First-principles data

the gas-phase dissociation In(C5Me5)⁺ → In + C5Me5⁺
functional: ωB97M-V//ωB97X-D3(BJ)
remark: not checked against measurements
D(0 K): 2.79 eV

parallel-aligned PtS₂ homobilayer with AbC/AbC registry, registry given bottom first, anions in caps
functional: rev-vdW-DF2 with spin-orbit coupling
remark: not checked against measurements
valence band edge vs. the vacuum level above the top surface (at 0.23 of the way along Γ→K): -5.840 eV
wavefunction weight on layer 1 from the bottom at the valence band edge E_v: 50 %
wavefunction weight on layer 2 from the bottom at the valence band edge E_v: 50 %
CBM with respect to the top-surface vacuum level (at 0.54 of the distance from Γ to M): -4.968 eV
share of the CBM partial charge density in layer 1 from the bottom: 50 %
share of the CBM partial charge density in layer 2 from the bottom: 50 %